Crystal  Case  Theory  Remark  Result
(2×1)-reconstructed Si(100) surface with each dimer atom capped by a single H  band of the Si-H stretch of SiH bonded to three Si (2 modes per cell) at the reacting site before the step Si-H* + MoO2Cl2 → Si-MoO2Cl* + HCl, cell area 1.2 nm²  DFT-PBEsol  not checked against measurements; rough, from few k-points  I_IR per cell (in-plane, x + y) 38 km/mol
β-Si3N4(0001) with 6.0 NH2 and 6.0 NH per nm²  band of the umbrella of CH3 bonded to N (mixed with the antisymmetric deformation of CH3 bonded to Si; 2 modes per cell) at the reacting site after the step N-H* + SiMe3(NMe2) → N-SiMe2(NMe2)* + CH4, 1.5 nm² cell  DFT-PBEsol  not checked against measurements; the product may have lower forms; rough, from few k-points  I_IR per cell (in-plane, x + y) 3.1 km/mol
low-cristobalite SiO2(101) (single-silanol coverage: 4.9 nm⁻²)  band of the Hf-O stretch of OH bonded to Hf (the 3rd highest in wavenumber of 3 such; 2 modes per cell) at the reacting site before the step Hf-O-H* + HfCl4 → Hf-O-HfCl3* + HCl (earlier: HfCl4 binds at O-H and loses Cl as HCl, then H2O replaces the grafted group's Cl with OH, releasing HCl (three times)), cell area 1.6 nm²  DFT-PBEsol  not checked against measurements  IR intensity per cell from the dynamic dipole normal to the surface 2.3 km/mol
(2×1)-reconstructed Ge(100) surface with each dimer atom capped by a single H  band of the Hf-N stretch of N bonded to two C and Hf (mixed with the rock of CH3 bonded to C; the higher in wavenumber of 2 such; one mode per cell) at the reacting site after the step Ge-H* + Hf(NEtMe)4 → Ge-Hf(NEtMe)3* + HNEtMe, cell area 1.3 nm²  rev-vdW-DF2  not checked against measurements; the product may have lower forms  IR intensity per cell from the dynamic dipole normal to the surface 7.8 km/mol
hydroxylated α-Al2O3(0001), with 15.3 bridging OH per nm²  band of the antisymmetric Mo-F stretch of F bonded to Mo (mixed with the bend of OH bonded to two Al; the higher in wavenumber of 2 such; one mode per cell) at the reacting site after the step O-H* + MoF6 → O-MoF5* + HF, 1.4 nm² cell  rev-vdW-DF2  not checked against measurements; the product may have lower forms; less sure, as it couples to atoms that were held  IR intensity per cell from the dynamic dipole normal to the surface 31 km/mol
hydrogen-terminated Si0.5Ge0.5(100) (2×1 reconstruction, one hydrogen atom at each end of every dimer)  band of the rock of CH3 bonded to N (the 2nd highest in wavenumber of 3 such; 3 modes per cell) at the reacting site after the step Si-H* + Hf(NMe2)4 → Si-Hf(NMe2)3* + HNMe2, cell area 1.2 nm²  DFT-PBEsol  not checked against measurements; one random arrangement of the alloy; the product may have lower forms; rough, from few k-points  I_IR per cell (in-plane, x + y) 3.1 km/mol
hydroxylated (-111)-oriented monoclinic HfO2 surface with 2.3 × 10¹⁴ terminal and 2.3 × 10¹⁴ bridging OH per cm²  band of the bend of OH bonded to two Hf (the lower in wavenumber of 2 such; 2 modes per cell) at the reacting site before the step O-H* + WF6 → O-WF5* + HF, cell area 1.3 nm²  DFT-PBEsol  not checked against measurements  IR intensity per cell from the dynamic dipole normal to the surface 44 km/mol
bare Ru(0001)  band of the rock of CH3 bonded to three Ru (mixed with the antisymmetric C-H stretch of CH3 bonded to three Ru; the higher in wavenumber of 2 such; one mode per cell) at the reacting site before the step Me* + H* → CH4 (earlier: CH4 dissociates at a bond to H), 1.0 nm² cell  DFT-PBEsol  not checked against measurements  IR intensity per cell from the dynamic dipole normal to the surface 0.0 km/mol
AlN(10-10), with one NH2 on each top Al and one H on each top N  band of the bend of NH bonded to Al and Hf (the higher in wavenumber of 2 such; one mode per cell) at the reacting site after the step N-H* + Hf(NEtMe)4 → N-Hf(NEtMe)3* + HNEtMe, 0.9 nm² cell  DFT-PBEsol  not checked against measurements; the product may have lower forms; rough, from few k-points  I_IR per cell (in-plane, x + y) 170 km/mol
hydroxylated wurtzite ZnO(10-10) surface with 3.0 terminal OH, 3.0 bridging OH and 3.0 adsorbed H2O per nm²  band of the rock of OH2 bonded to Zn (mixed with the wag of OH2 bonded to Zn; bend of OH bonded to three Zn; 4 modes per cell), cell area 1.3 nm²  rev-vdW-DF2  not checked against measurements  IR intensity per cell from the dynamic dipole normal to the surface 24 km/mol
hydroxylated MgO(111), with 13.1 bridging OH per nm²  band of the Mg-O stretch of OH bonded to three Mg (2 modes per cell) at the reacting site after the step O-H* + MoO2Cl2 → O-MoO2Cl* + HCl, cell area 0.9 nm²  DFT-PBEsol  not checked against measurements; the product may have lower forms; less sure, as it couples to atoms that were held; rough, from few k-points  I_IR per cell (in-plane, x + y) 71 km/mol
clean Si0.75Ge0.25(001)-2×1  band of the symmetric stretch of H bonded to two Si (one mode per cell) at the reacting site after the step Si2H6(g) → Si2H5* + H* (at the two atoms of one dimer (bare Si and bare Si)), cell area 2.4 nm²  r2SCAN+rVV10  not checked against measurements; this method's intensities are noisy on Si and Ge, and weak ones by twofold or more; the product may have lower forms  IR intensity per cell from the dynamic dipole normal to the surface 17 km/mol
H-covered 3C-SiC(001)-2×1  band of the Si-H stretch of SiH bonded to two C and Si (2 modes per cell) at the reacting site before the step CH3(g) + H* → CH4(g) (at a surface Si atom), cell area 1.5 nm²  r2SCAN+rVV10  not checked against measurements  IR intensity per cell from the dynamic dipole normal to the surface 25 km/mol